Calculated properties

- a-Al$_{2}$O$_{3}$ (7.2 OH/nm²), reaction OH* + imidazole → N2C3H3* + H2O, 1.11 nm² cell, gas at 10 Pa: transition-state theory on r²SCAN+rVV10 (remark: this method missed its lab check on sticking probabilities; one patch of a glass that a learned potential made; other bonds change too; the slab has a lower form) k$_{B}$ T² d ln k/dT for the reaction from the adsorbed state at 250 °C 1.37 eV, log10 of the prefactor of the reaction from the adsorbed state in s⁻¹ at 250 °C 11.8, decadic logarithm of the rate coefficient in s⁻¹ for reaction out of the adsorbed state at 250 °C -1.4, log10 k$_{r}$ (reverse reaction, k$_{r}$ in s⁻¹) at 250 °C 12.5, log10 of the fraction of impinging molecules that react at 250 °C -10.3
- the aqueous equilibrium [Hg(H2O)6]²⁺ + C2H3N3 ⇌ [Hg(C2H3N3)(H2O)5]²⁺ + H2O, ligand, in any protonation state: 1,2,4-triazole: LC-ωPBE-D3(BJ)/SMD//B3LYP-D4 with no outer waters (remark: the same calculation in ωB97M-V/SMD missed its lab check; the method's mean absolute error on like measurements is 8.8 log units) log10 of the stability constant at 25 °C 4.5
- ZnTe, Ag$_\text{Zn}$: HSE06 (remark: spin-orbit coupling matters here, and is left out; may be too deep; less sure for a partly filled d or f shell) ε(0/−) − E$_{v}$ 0.27 eV, E$_{c}$ − ε(0/−) 2.05 eV [observed: ZnTe (F-43m): defect level above the valence band = 121 meV (for Ag, acceptor), defect level above the valence band = 0.11 eV (for Ag, deep acceptor)]
- a-InGaZnO$_{4}$ (cooling rate 270 K/ps), H atom (neighbours Ga at 1.64 Å (which has 3 O), Zn at 1.86 Å (3 O); nearest O at 2.52 and 2.71 Å) at an O vacancy holding one H (charge +1; as H on metal; the missing O was bonded to 1 Ga and 3 Zn; nearest metals Ga at 1.8 Å, Zn at 2.1 Å, Zn at 2.3 Å, Zn at 2.8 Å and Zn at 2.9 Å): r2SCAN (remark: such values missed their lab check, which had only other elements; a learned potential made the glass) electric quadrupole coupling constant C_Q of the ²H nucleus 0.059 MHz, EFG tensor asymmetry 0.42